First-principles data

chalcopyrite copper aluminum disulfide, Te-on-Cu substitution, on 1 of 8 sublattice sites | r²SCAN | M_tot per cell: 0.996 μ_B | largest single-site spin moment (m_max): 0.300 μ_B
tungsten dioxide (No. 225), In-on-W substitution, on 1 of 8 sublattice sites | LDA | density of states N(E) averaged over approximately EF ± 0.4 eV: 1.031 states/eV per atom
GeSi5 (No. 9), neutral Si vacancy (site 2 of 5), periodic cell with 72 atoms | DD-r2SCANH | largest single-site spin moment (m_max): 0.198 μ_B
FeCo4Ge (C2/m), (100) surface, 14.9 Å film | r²SCAN (remark: doubtful: it includes the strain energy of another functional's geometry) | surface energy per unit area: 2.35 J/m^2
Ti2FeAl3 (No. 194) | PBEsol+SOC | density of states N(E) averaged over approximately EF ± 0.4 eV: 1.038 states/eV per atom | largest single-site spin moment (m_max): 0.045 μ_B
delafossite PdCoO2 (R-3m), Y substituting for Pd, 1 in 7 | HSE06 | density of states N(E) averaged over approximately EF ± 0.4 eV: 0.138 states/eV per atom
MgZnSe2 (No. 31) | HSE06 | calculated max. energy gap near EF: 2.946 eV | calculated E_LUMO − E_HOMO: 2.946 eV
Al4NP3 (R3m), (11-20) surface, 7.4 Å film | BEEF-vdW | VBM depth below vacuum: 5.95 eV
FePd4Co3Pt (No. 8) | MACE-MPA-0 (machine-learned potential) | bulk modulus B0: 183 GPa
(100) CaRh2GeP surface (No. 107), d_slab = 8.0 Å | r²SCAN | average nearest-neighbor distance ⟨dNN⟩: 2.460 Å | vertical distance between the film's topmost and bottommost nuclei: 6.523 Å | shortest interatomic distance d_min: 2.267 Å
barium digermanide (No. 62), K-on-Ba substitution (9-fold site), on 1 of 16 sublattice sites | HSE06 (remark: doubtful: it includes the strain energy of another functional's geometry) | ΔE_sub: 2.14 eV
Co4Ni2Cu (P3m1), Ru substituting for Co (site 6 of 8), 12.5% Ru | LDA (remark: doubtful) | M_tot per cell: 12.28 μ_B
Bi5SbSe3Te6 (No. 8) | r2SCAN+D3(BJ) | lattice constant a: 22.29 Å | b: 4.286 Å | c lattice constant: 11.49 Å | ρ: 7.290 g/cc | average nearest-neighbor distance ⟨dNN⟩: 3.001 Å | lattice angle β of the conventional cell: 115.8 °
(010) Pt2B surface (No. 70), d_slab = 4.3 Å | r2SCAN+SOC (remark: doubtful) | density of states N(E) averaged over approximately EF ± 0.2 eV: 0.641 states/eV per atom
Ta4TiC5 (No. 71) | PBEsol | cell volume per atom: 10.7 Å³ per atom
Ca4PtAu, (101) film, about 12 Å thick ({111} on the underlying cubic axes) | r²SCAN | electron work function: 2.73 eV
NbWSnS6 (Cm), sheet, 1 layer | LDA | electron work function: 6.05 eV
NbWTi2O8 (Cmm2), neutral Ti vacancy (site 2 of 2), 24-atom cell | r²SCAN | mean outward displacement of first-shell atoms from the defect site: 0.102 Å | displacement d_max of the most displaced host atom: 0.199 Å
Ni2Cu4Al9 (P-3m1), Ag substituting for Ni, 1 in 6 | PBEsol | density of states N(E) averaged over approximately EF ± 0.4 eV: 0.238 states/eV per atom
(010) LuSeO3F surface (No. 11), d_slab = 10.3 Å | r²SCAN | calculated direct gap Eg,dir: 4.181 eV
chromium gallium carbide MAX phase, W-on-Cr substitution, on 1 of 16 sublattice sites | LDA | density of states N(E) averaged over approximately EF ± 0.4 eV: 0.894 states/eV per atom
(100) SrTcO3 surface (No. 12), d_slab = 6.1 Å | HSE06 | average nearest-neighbor distance ⟨dNN⟩: 1.979 Å | vertical distance between the film's topmost and bottommost nuclei: 3.709 Å | shortest interatomic distance d_min: 1.801 Å
(11-20) hexagonal gadolinia surface, d_slab = 7.4 Å | HSE06 | EA: 1.26 eV; vs lab value: Gd2O3 (Ia-3): electron affinity = 2.5 eV
CoCu3Al5 (No. 5), Cd-on-Al substitution (next to 4 Cu), on 1 of 20 sublattice sites | PBEsol | lattice constant a: 5.654 Å | b: 5.655 Å | c lattice constant: 8.993 Å | mean dopant–neighbour distance over the 4 closest atoms: 2.507 Å | per-atom volume change ΔV/V0: 1.096 %
(010) P4N6O surface (No. 58), d_slab = 6.9 Å | r2SCAN+D3(BJ)-ATM | calculated direct gap Eg,dir: 2.982 eV
gadolinium tantalate (No. 13), La-on-Ta substitution, on 1 of 4 sublattice sites | PBEsol | M_tot per cell: 26 μ_B | largest single-site spin moment (m_max): 6.843 μ_B
Ge3Te4 (No. 166), atomically thin sheet, layer number N = 1 | LDA (remark: doubtful) | density of states N(E) averaged over approximately EF ± 0.2 eV: 0.613 states/eV per atom
Rh2PdZn3 (P4/mmm) | r2SCAN+D3(BJ)+SOC | density of states N(E) averaged over approximately EF ± 0.2 eV: 0.377 states/eV per atom
Cd4IBr7 (No. 6) | r2SCAN+D3(BJ) | cell volume per atom: 30.0 Å³ per atom
(010) Zr3Ti2N5 surface (No. 71), d_slab = 8.9 Å | SOGGA | density of states N(E) averaged over approximately EF ± 0.2 eV: 0.488 states/eV per atom
Mg3Rh2PdIn3 (No. 189), Ag-on-Rh substitution, on 1 of 6 sublattice sites | HSE06 | ΔE_sub: 1.15 eV
PdGaF6 (No. 2) | r²SCAN | cell volume per atom: 12.1 Å³ per atom